Formula  Space group  System  Theory  Frequency ω at which the normalized cumulative κ<sub>L</sub> of 100 nm grains reaches 50% [cm^-1]  Frequency ω at which the normalized cumulative κ<sub>L</sub> of 100 nm grains reaches 90% [cm^-1]
perovskite LuMnO<sub>3</sub>  -  for T = 600 K  r2SCAN+U  78  470
tetragonal BaCu<sub>2</sub>V<sub>2</sub>O<sub>8</sub>  I-42d, No. 122  for T = 600 K  DFT-r2SCAN  43  271
CdHPO3  R-3  at 300 K  DFT-r2SCAN  43  113
Li<sub>4</sub>Ga<sub>3</sub>Si<sub>3</sub>O<sub>12</sub>Br sodalite  -  for T = 300 K  DFT-r2SCAN  60  132
orthorhombic CaY<sub>2</sub>O<sub>4</sub>  Cmcm, No. 63  for T = 300 K  DFT-r2SCAN  119  273
Li3NbO4  Pmn21  at 600 K  DFT-r2SCAN  85  282
Sc3RhO6  R-3  at 300 K  DFT-r2SCAN  115  260
cubic TaMnCoGa  F-43m, No. 216  for T = 300 K  DFT-r2SCAN  111  222
Y5ScN6  C2/m  at 300 K  DFT-r2SCAN  114  292
orthorhombic Tb<sub>2</sub>SiO<sub>4</sub>Se  Pbcm, No. 57  for T = 300 K  DFT-r2SCAN  73  316
LiLaTiO4  P4/nmm  at 300 K  DFT-r2SCAN  140  382
orthorhombic SrYAgSe<sub>2</sub>S  Cmcm, No. 63  for T = 300 K  DFT-r2SCAN  51  145
In(TeO3)F  P21/c  at 300 K  r2SCAN+rVV10  49  165
MgAl10O16  R3m  at 600 K  DFT-r2SCAN  142  282
Zn2SnSe4  I-4  at 300 K  r2SCAN+rVV10  47  82
monoclinic Y<sub>2</sub>MgMnO<sub>6</sub>  P2<sub>1</sub>/c, No. 14  for T = 600 K  r2SCAN+U  88  337
trigonal K<sub>2</sub>SnAs<sub>2</sub>S<sub>6</sub>  P-3, No. 147  for T = 600 K  r2SCAN+rVV10  42  122
rhombohedral Gd<sub>2</sub>O<sub>3</sub>  R-3c, No. 167  for T = 600 K  DFT-r2SCAN  67  164
cubic Ba<sub>4</sub>Cu<sub>3</sub>ScO<sub>9</sub>  Pm-3n, No. 223  for T = 600 K  DFT-r2SCAN  63  174
tetragonal Mg<sub>2</sub>ZnMoN<sub>4</sub>  I-42m, No. 121  for T = 600 K  DFT-r2SCAN  96  249
Rh(SO4)F  P-1  at 600 K  DFT-r2SCAN  71  312
orthorhombic SrDy<sub>2</sub>S<sub>4</sub>  Pnma, No. 62  for T = 300 K  DFT-r2SCAN  53  118
rhombohedral NiAl<sub>2</sub>GeO<sub>6</sub>  R3, No. 146  for T = 600 K  r2SCAN+U  128  317
tetragonal Pt<sub>2</sub>SeS  P-4m2, No. 115  for T = 300 K  DFT-r2SCAN  69  121
Ba2Zr7O16  R-3  at 300 K  DFT-r2SCAN  78  216
CuFe5O8  F-43m  at 300 K  r2SCAN+U  79  261
monoclinic Cu<sub>2</sub>Al<sub>2</sub>TeSe<sub>3</sub>  C2, No. 5  for T = 300 K  DFT-r2SCAN  45  110
monoclinic Cu<sub>2</sub>ZnSiTe<sub>2</sub>Se<sub>2</sub>  C2, No. 5  for T = 300 K  DFT-r2SCAN  45  97
tetragonal Ca<sub>2</sub>Ge<sub>7</sub>O<sub>16</sub>  P-4b2, No. 117  for T = 300 K  DFT-r2SCAN  88  281
Ba2Ge  Pnma  at 300 K  DFT-r2SCAN  32  88
LuTiO<sub>3</sub> perovskite  -  for T = 300 K  r2SCAN+U  77  359
zircon-type ScPO<sub>4</sub>  -  for T = 300 K  DFT-r2SCAN  153  320